First-principles data

[rev-vdW-DF2] SiH(CH3)3 adsorbed on Br-precovered Mo(110) with 5.3 Br atoms per nm², 1.12 nm² of surface per periodic cell (remark: this method missed its lab check on clean surfaces; the layer rearranges into a higher form than its reference, and a lower one may exist): adsorption energy, with more negative values meaning stronger binding = -0.45 eV
[r2SCAN+rVV10 + transition-state theory with a kT/h prefactor] Si DB (back bonds: 2 Ge, 1 O) near the HfO2/SiO2/Si0.75Ge0.25(001) interface (Si0.75Ge0.25 pseudomorphic to Si), 0.4 Å into the Si0.75Ge0.25 from interface 4, the lower (001) face of Si0.75Ge0.25 against SiO2, total charge 0, reaction: Si• + HF → Si-F + H (remark: one path at one site in one model; the released atom ends up bonded, not free; an end point may not be fully relaxed; more than one step, with one saddle converged; not checked against measurements): log10 of the reverse-reaction rate per second with zero-point vibrational energy correction, 125 °C = -19.4, log10 of the reverse-reaction rate per second with zero-point vibrational energy correction, 400 °C = -6.0
[r2SCAN+rVV10] amorphous InGaZnO4 surface model (OH coverage = 6.9 nm⁻²), band of the bend of OH bonded to two Zn (mixed with the W-F stretch of F bonded to W; the lower in wavenumber of 2 such; one mode per cell) at the reacting site before the step O-H* + O-WF5* → (O)2WF4* + HF (earlier: WF6 binds at O-H and loses F as HF), cell covering 1.2 square nanometres (remark: one small patch, and a learned potential made the glass): contribution of the assigned motion to the band = 42 %
[RPBE on r2SCAN+rVV10 geometries] W/o-HfO2/W stack in short circuit ((001)-oriented Pca2_1 film, (110)-oriented metal), 8 cation planes thick, bcc W strained to fit the film, abrupt single-domain model, polarization counted from cubic fluorite, with 1 O added for each outermost cation at its top interface, polarized away from the top interface (remark: not checked against measurements): internal electric field along the film normal (positive along the polarization) = 1.2 MV/cm
[HSE06-D3(BJ)//r2SCAN+rVV10] clean InAs (111)B substrate with the (2×2) surface structure, reaction InCl(g) → InCl* (adsorption of a growth species), cell cross-section 1.92 nm² parallel to the surface (remark: not checked against measurements): adsorption energy E_ads (negative if bound) = -1.07 eV
[DFT-r2SCAN] amorphous Ga-Zn-O with Ga:Zn = 1:1, O atom (bonded to 2 Ga and 1 Zn; 3.10 Å from the defect) at an O vacancy holding one H (charge +1; as H on metal; the missing O was bonded to 1 Ga and 2 Zn; nearest metals Ga at 1.7 Å, Zn at 2.0 Å, Zn at 2.2 Å, Zn at 2.9 Å and Zn at 3.8 Å) (remark: such values missed their lab check; a learned potential made the glass): ¹⁷O QCC (C_Q) = 4.81 MHz, η (EFG) = 0.35
[DFT-PBEsol] InP (space group F-43m, cubic), ordered substitutional alloy with Ge occupying 1/8 of the In sites, neutral In7GeP8 supercell, space group F-43m, (111)[11-2] shear, all other stress components relaxed: Cauchy shear stress τ under 21% shear deformation = 2.59 GPa, Cauchy shear stress τ under 24.5% shear deformation = 2.83 GPa, Cauchy shear stress τ under 28% shear deformation = 3.01 GPa, Cauchy shear stress τ under 31.5% shear deformation = 3.10 GPa, Cauchy shear stress τ under 35% shear deformation = 3.09 GPa, Cauchy shear stress τ under 38.5% shear deformation = 2.85 GPa
[r2SCAN+rVV10] Al substituting for Ni at the coincidence interface of Pnma NiSi(010) with two sheets of graphene, most compressed Ni lattice site, one substitutional solute per 1.13 nm² of interface, 4:21 surface-cell coincidence, 12.6° rotation between lattices, graphene strain 2.4% / 1% (remark: not checked against measurements; an idealized interface, with no sites tried inside the graphene): segregation energy relative to a substitutional site in bulk NiSi (negative = favorable segregation) = -0.73 eV
[HSE06 on r2SCAN geometries] magnesium-doped 4H-SiC (P6_3mc) with [Mg_Si] = 7.6×10²⁰ cm⁻³ (1.56% of that sublattice), charge-neutral periodic doping, quasicubic site bonded to 4 carbon atoms, cell fixed to the undoped r2SCAN lattice, dopant site symmetry 3m, no spin-orbit interaction (remark: not checked against measurements; another form is close in energy, and other methods may prefer it): calculated lowest min.-spin in-gap IB mean energy, E − E_VBM = 0.40 eV, calculated lower band edge of the lowest impurity band in the minority-spin channel inside the gap, above the valence-band top = 0.37 eV, calculated upper edge of the lowest minority-spin in-gap impurity band above the VBM = 0.63 eV, fractional occupancy of the lowest in-gap impurity band in the minority spin channel = 95 %, localization on Mg of the lowest minority-spin impurity band in the gap = 6 %, weight of the lowest minority-spin in-gap impurity band on the atoms neighboring Mg = 49 %
[HISS] zinc-blende ZnS (space group F-43m), N on S's site, net spin 1 μB at charge +2 and 0 μB at charge +1 (remark: it has rearranged away from the named sites; such values missed their lab check): relaxation energy in charge state +2, from the equilibrium geometry of charge state +1 = 0.91 eV, S (q = +2, from the q = +1 geometry) = 57, effective phonon energy at charge +2, +2/+1 configuration coordinate = 15 meV, relaxation energy in charge state +1, from the equilibrium geometry of charge state +2 = 1.08 eV, S (q = +1, from the q = +2 geometry) = 41, effective phonon energy at charge +1, +2/+1 configuration coordinate = 25 meV
[HSE06 on r2SCAN+rVV10 geometries] antipolar orthorhombic (Pbca) Hf0.5Zr0.5O2 doped with 12.5 cat.% Ga, charge-compensated by oxygen vacancies on 3.12% of the O sites, epitaxial constraint: polar phase (111), biaxial strain 0%, orientation of lowest energy for this phase, 1 SQS, Hf14Zr14Ga4O62 (remark: not checked against measurements): HOMO energy relative to the polar Pca2_1 film, anion-aligned = -0.03 eV, conduction-band-minimum shift from the polar Pca21 film's value, anion-aligned = 0.04 eV
[HSE06 on r2SCAN geometries] amorphous In-Ga-Zn oxide (In:Ga:Zn = 2:1:3), Ga atom (bonded to 4 O; to 5 O without the defect; 2.95 Å from the defect) at interstitial H (charge -1; as a hydroxyl; nearest metals Zn at 2.5 Å, Zn at 2.6 Å, In at 2.8 Å, Ga at 3.0 Å and In at 3.2 Å) (remark: such values missed their lab check; a learned potential made the glass; it may ionize in a larger cell; metals trap two of the electrons, and in HSE06 such forms are almost never as stable as charge +1; includes a lasting rearrangement of the glass): ⁷¹Ga C_Q = 19.4 MHz
[DD-r2SCAN] cubic CdTe, Zr_Cd center, μ_tot(q = +2) = 0 μB, μ_tot(q = +1) = 1 μB: ε(+2/+1) − E_v = 0.95 eV, E_c − ε(+2/+1) = 0.85 eV
[PBEsol on HSE06 geometries] h-BN (space group P63/mmc), Al on B's site next to a vacancy of N, at the measured lattice, charge 0, spin 1/2, about C2 symmetry, nucleus: Al with 2 N at 1.79 Å, part of the defect, 2.19 Å from the atom with the most spin (remark: the isotropic part lacks core polarization): ²⁷Al isotropic hyperfine coupling constant = -49.6 MHz, ²⁷Al anisotropic hyperfine constant b (A∥ = a + 2b) = 18.0 MHz
[PBEsol on HSE06 geometries] wurtzite AlN, Zr_Al–Ge_Al, charge -1, spin 1/2, about Cs symmetry, nucleus: Al with 4 N at 1.85 to 1.90 Å, 3.34 Å from the atom with the most spin, mean of 2 alike (remark: the isotropic part lacks core polarization): ²⁷Al isotropic hyperfine coupling constant = 23.8 MHz, ²⁷Al anisotropic hyperfine constant b (A∥ = a + 2b) = 1.34 MHz
[PBEsol ΔSCF on r2SCAN+rVV10 geometries] bare β-Si3N4(0001), C atom (bonded to 3 H and N; C-N 1.49 Å) of intact adsorbed Zr(NEtMe)4, coverage 0.67 per nm² (remark: not checked against measurements; the surface is metastable, as it has a lower form; partly dissociated, with a bond stretched by over 18%): ΔBE C 1s vs. isolated Zr(NEtMe)4 molecule (C bonded to 3 H and N, 4-atom average) = -0.31 eV
[PBEsol (partly with r2SCAN force constants) + T-matrix and Boltzmann transport] zinc blende GaAs, Cr_Ga center, neutral charge state, spin moment 3 μ_B, defect density 1×10²⁰ cm⁻³ (remark: the same calculation in r2SCAN missed its lab check; leaves out scattering by the defect's spin or reorientation; rough, as its electronic state depends on the k-points): 300 K lattice thermal conductivity with phonon MFPs boundary-limited to 20 nm = 4.85 W/(m·K), 300 K lattice thermal conductivity with phonon MFPs boundary-limited to 100 nm = 8.49 W/(m·K), 300 K lattice thermal conductivity with phonon MFPs boundary-limited to 1000 nm = 11.7 W/(m·K)
[HISS] diamond cubic Si (space group Fd-3m, cubic), Te_Si–Ge_Si, μ_tot(q = +2) = 0 μB, μ_tot(q = +1) = 1 μB (remark: such barriers missed their lab check, and real ones can be far lower): activation barrier for capture of an electron at charge +2, Marcus model = 1.21 eV
[harmonic transition-state theory on optB88-vdW//rev-vdW-DF2] step HCOOH* → CHOH* + O* on hfac-precovered Rh(111) (1.3 hfac/nm²), 1.57 nm² cell, hfac: hexafluoroacetylacetonate (remark: the same calculation in rev-vdW-DF2 missed its lab check on clean surfaces' barriers; the barrier may be too high, as the path starts above the reactants' lowest state; any barrier to entering the layer is left out): decadic logarithm of the reactive sticking coefficient at 300 °C in the absence of blocking by the layer = -5.6
[ωB97X-D3(BJ)] transition state of the gas-phase abstraction Ir(Me-amd)(CO)2 + H → Ir(CH3NC(CH2)NCH3)(CO)2 + H2, doublet path; Me-amd: N,N'-dimethylacetamidinate: unsigned imaginary frequency ν_i = 1508 cm⁻¹, overall charge on the first reactant's atoms by Hirshfeld (stockholder) partitioning = -0.01 e, integrated spin density on the atoms of reactant 1 = 0.56
[r2SCAN ΔSCF on r2SCAN+rVV10 geometries] clean Cu2O(111), C atom (in CH3; bonded to 3 H, and to O of the surface; one of 2 alike) of reacted AlMe3 (split into CH3Al (on O), CH3 (on O) and CH3CuO (with CuO from the slab, with no bond to the surface)), adsorbed at an areal density of 0.81/nm² (remark: its lab check passed, but had no case like this; another termination may be more stable; the surface is metastable, as it has a lower form; includes a rearrangement of the slab; other products may be lower; less sure, as electrons probably drifted into a level that the hole pulls down): C 1s binding energy (referenced to the vacuum level of the adsorbate-free surface, calibrated to one measured line) = 291.22 eV
[PBEsol ΔSCF on r2SCAN+rVV10 geometries] hydroxyl-covered anatase TiO2(001) with a terminal OH density of 4.7 × 10¹⁴ cm⁻², O atom (in C6H15O3Ti; bonded to C and Ti, and to Ti of the surface) of the adsorbed product of the step O-H* + Ti(OEt)4 → O-Ti(OEt)3* + EtOH, adsorbed at an areal density of 0.78/nm² (remark: not checked against measurements; the real surface's full reconstruction is left out; the product may have lower forms): core-level O 1s binding-energy shift (relative to O bonded to C and Ti in gaseous Ti(OEt)4) = 0.39 eV
[DFT-r2SCAN] wurtzite ZnO doped with 25% Ca on the cation sites, biaxially strained (+3%) (0001) film, single Zn36Ca12O48 SQS, coherent polarization reversal through the layered hexagonal phase (remark: not checked against measurements): polarisation switching barrier = 70.8 meV per formula unit, energy of the switched state relative to the initial state, with the dopant sites unchanged = 2.3 meV per formula unit, c-axis spontaneous polarization, half the polarization change on switching = 54.7 μC/cm2
[r2SCAN+rVV10] GaN(10-10), with one NH2 on each top Ga and one H on each top N, band of the twist of NH2 bonded to Ga and Hf (mixed with the rock of NH2 bonded to Ga; one mode per cell) at the reacting site after the step N-H* + HfCl4 → N-HfCl3* + HCl, 1.0 nm² cell (remark: not checked against measurements; the product may have lower forms): out-of-plane IR intensity per cell = 1.0 km/mol
[B3LYP-D4/C-PCM] first transition state in the aqueous cleavage of the Si-Si bond of Si(OH)F-Si on an edge of a ten-atom cage cut from silicon and capped with H, as on a (100) face (a cluster model of silicon) by OH⁻ with N(CH3)4⁺, 3 further explicit waters, etchant at 1 mol/L, its parts already together, associative path; at this point: Si-O forms and 2 H transfers: Si-Si bond distance (bond to the leaving group) = 2.355 Å, imag. freq. (abs. value) = 798 cm⁻¹, d(Si–O) of the forming bond = 2.592 Å, attack angle relative to the bond to the leaving group = 81 degrees
[PBE0-D3(BJ)//ωB97X-D3(BJ)] homogeneous gas reaction in which WHBr4 and SiH4 swap ligands to yield WH2Br3 and SiH3Br (remark: not checked against measurements; strong spin-orbit coupling is left out): enthalpy change of the reaction at 298 K = 0.9 kJ/mol
[HSE06 + transition-state theory with r2SCAN prefactors] interstitial H in amorphous In-Si oxide (In:Si = 14:1), 152-atom sample no. 4 (remark: a learned potential made the glass; the activation energy is too high, to judge by measurements on In-Ga-Zn oxides): activation energy for defect diffusion (charge +1, 100–400 °C) = 1.01 eV, log10 D_0 (cm²/s), q = +1, 100–400 °C = -1.6
[rev-vdW-DF2] Si on Se's site in free-standing monolayer GaSe: thermodynamically stable charge state with the Fermi level at mid-gap = 0.00 e
[r2SCAN+rVV10] α-MoO3 (space group Pnma), B on Mo's site (remark: this charge state isn't settled): net atomic charge of B from Bader analysis, defect charge state +3 = 2.44 e
[CCSD(T)//ωB97X-D3(BJ)] gas-phase dissociative ionization e⁻ + AlMe2(dmp) → AlMe2⁺ + dmp + 2 e⁻, dmp: 3-dimethylaminopropyl (remark: not checked against measurements): thermochemical onset at 0 K = 10.64 eV
[RPBE//r2SCAN+rVV10] YF3(010) carrying one additional YF3 formula unit, reaction Y* + 3 F* + 3 Sn(acac)2(g) → Y(acac)3(g) + 3 SnF(acac)(g) at the added Y atom (originally bonded to 6 F), simulation cell with a 1.66 nm² cross-section parallel to the surface (remark: r2SCAN+rVV10 missed its lab check on which materials etch): total reaction energy per atom removed = -0.41 eV
[TASK on r2SCAN geometries] molybdenum-doped c-SrTiO3 (Pm-3m) (Mo on 6.25% of Ti sites, 1.0×10²¹ Mo atoms per cm³), periodic array of neutral dopants, at the undoped r2SCAN lattice, site symmetry m-3m, no spin-orbit coupling (remark: not checked against measurements; another form is close in energy, and other methods may prefer it; its carriers are neither clearly free nor bound): calculated mean in-gap impurity-band position ⟨E_IB⟩ − E_VBM (majority spin) = 2.39 eV, calculated lowest energy of the dopant-induced majority-spin band in the gap, referenced to the top of the valence band = 2.16 eV, calculated upper limit of the majority-spin band of impurity gap states above the valence-band maximum (VBM) = 2.59 eV, occupied fraction of the impurity-derived majority-spin gap states = 67 %, in-gap IB weight on Mo (majority spin, ↑) = 55 %, contribution of the atoms neighboring Mo to the majority-spin in-gap impurity band = 14 %